Computed values

| Formula | System | Theory | Remark | Total electron ionization cross section at 100 eV [Å²] | Total electron ionization cross section at 200 eV [Å²] | Total electron ionization cross section at 500 eV [Å²] | Total electron ionization cross section at 1000 eV [Å²] |
|---|---|---|---|---|---|---|---|
| gaseous SiF3(dmae) | name: (2-dimethylaminoethoxy)trifluorosilane | binary-encounter-Bethe (BEB) theory on G0W0 levels//ωB97X-D3(BJ) | not checked against measurements | 19.8 | 16.9 | 10.5 | 6.49 |
| gaseous La(OAc)3 | name: tris(acetato)lanthanum | binary-encounter-Bethe (BEB) theory on G0W0 levels//ωB97X-D3(BJ) | not checked against measurements | 28.1 | 23.5 | 14.3 | 8.83 |